Simulation summary

We ran LAK ΔSCF on r²SCAN geometries on an In atom (with a share of the trapped electrons; neighbours O at 2.15, 2.18, 2.25 and 2.29 Å; nearest metal In at 2.82 Å; 4.57 Å from the defect) at interstitial H (charge -1; as a hydroxyl; nearest metals In at 2.5 Å, In at 2.5 Å, In at 2.6 Å, Zn at 2.9 Å and Ga at 3.1 Å) in InGaZnO4 in the amorphous phase (remark: not checked against measurements; a learned potential made the glass; metals trap two of the electrons, and in HSE06 such forms are almost never as stable as charge +1; includes a lasting rearrangement of the glass; without the cell's charged background, about 0.2 eV higher per unit of positive charge) and found that its E_B(In 3d) − ⟨E_B(In 3d, defect-free film)⟩ is -0.26 eV.